Compound	Space group	System	Theory	Remark	Result
MoCo	Pm-3m	-	revTPSS	doubtful	mean Fermi velocity 4.305 10⁵ m/s
L10 CuNi	-	-	DFT-PBEsol	-	mean Fermi velocity 2.836 10⁵ m/s
InCu<sub>2</sub>Ag	P4/mmm	-	DFT (LDA)	doubtful	mean Fermi velocity 11.83 10⁵ m/s
CsCl-type AgLi	-	-	r2SCAN+rVV10	doubtful	mean Fermi velocity 10.55 10⁵ m/s
rock-salt SnSb	Fm-3m	-	DFT-PBE	-	mean Fermi velocity 12.75 10⁵ m/s; shear modulus (Hill average) 25.89 GPa; Young's modulus (Hill average) 66.52 GPa; elastic constant C11 119.4 GPa; elastic constant C12 17.57 GPa; elastic constant C44 15.86 GPa
delta-ZrH<sub>2</sub>	Fm-3m	-	DFT-r2SCAN	-	mean Fermi velocity 2.673 10⁵ m/s
Rh<sub>3</sub>Pd	Pm-3m	-	DFT-PBEsol	doubtful	mean Fermi velocity 3.141 10⁵ m/s
hexagonal close-packed Re	-	+1.6% uniaxial strain along [1-100], other dimensions held	DFT-PBE	doubtful	mean Fermi velocity 4.707 10⁵ m/s